Calculated properties

According to DFT (LDA), In₃Ga₂P₄As(112̄0) (space group R3m) (6.2 Å film) has an E_vac − E_CBM of 4.74 eV.

At the vdW-DF-C09 level, a neutral Se vacancy (6-fold site) in a sheet of Y2Se3 (35-atom cell) shows an E_vac − E_CBM of 4.57 eV.

At the DFT-PBE level, a sheet of InGaTe₂ (remark: doubtful) shows an E_vac − E_CBM of 3.78 eV.

According to DFT-PBEsol, wurtzite AlAs(101̄0) (10.4 Å film) has an E_vac − E_CBM of 3.90 eV. In the lab, AlAs (F-43m) shows an electron affinity of 3.5 eV (300 K).

At the DFT-PBE level, MgTiN₂(001) (space group Pnma) (7.1 Å film) shows an E_vac − E_CBM of 2.77 eV.

At the r2SCAN+D3(BJ)-ATM level, YSc₂N₃(001) (space group Cmcm) (9.3 Å film) shows an E_vac − E_CBM of 2.79 eV.

At the LAK level, a neutral Te vacancy (site 5 of 6) in a sheet of BiSb3Te6 (20-atom cell) (remark: doubtful) shows an E_vac − E_CBM of 4.20 eV.

According to revPBE, a (10-10) film of SiO₂ (about 7 Å thick, with S for the outermost O) has an E_vac − E_CBM of 5.08 eV.

At the DFT-PBEsol level, the (11-20) surface of AsP (space group R3m) (5.4 Å film) shows an E_vac − E_CBM of 4.73 eV.

According to WC, Pb₂STe(112̄0) (space group R3̄m) (8.7 Å film) has an E_vac − E_CBM of 3.62 eV.

According to PBEsol+D3(BJ), a (110) film of InSb (about 9 Å thick, with As for the outermost Sb) has an E_vac − E_CBM of 3.97 eV.

According to DFT (LDA), a sheet of GeBiInTe4 (under +1% of biaxial strain in its plane) (remark: doubtful) has an E_vac − E_CBM of 4.82 eV.